Al2GaInN4 [P-42m], biaxially strained by +1.6% in the (110) plane
functional: DFT-LDA
calculated band-gap energy: 1.85 eV

TiHfGe2O8 [I-4]
functional: DFT (PBEsol)
ε_∞ (isotropic average): 5.684
directionally averaged long-wavelength refractive index: 2.384
birefringence Δn (n_e − n_o): -0.099

Ga7InSb8 [R3m]
functional: r2SCAN meta-GGA
remark: doubtful: the gap is so narrow that the bands may be crossed or inverted
calculated band-gap energy: 0.11 eV

HfV3Si2C6 [P3m1]
functional: PBEsol+DMFT
maximum long-time d-shell magnetic moment in the paramagnetic phase: 0.288 μ_B
maximum short-time (τ = 0) d-shell moment: 1.707 μ_B
m*/m_band: 1.177